Computed values

unsupported 6-cation-layer slab model of the rutile (P42/mnm) TiO2 (110) surface, unpassivated slab, 2×1 in-plane supercell, 1 Si in place of Ti per 38 Å², dopants in the second cation plane by r²SCAN+rVV10 (remark: this method missed its lab check) => E_seg(Si) relative to a mid-film site (negative means segregation is preferred) -0.072 eV per Si
slab model of the orthorhombic Pca21 ZrO2 (111) surface (free-standing, 6 cation layers), polar axis c, with 1 × (OH⁻ added on the positive face and H⁺ added on the negative face), doped with 1 Si for Zr per 46 Å² cell, dopants in the outermost cation layer at the polarization's positive face by PBEsol on r²SCAN+rVV10 geometries (remark: the same calculation in r2SCAN+rVV10 missed its lab check) => E_seg(Si) relative to a mid-film site (negative means segregation is preferred) -1.420 eV per Si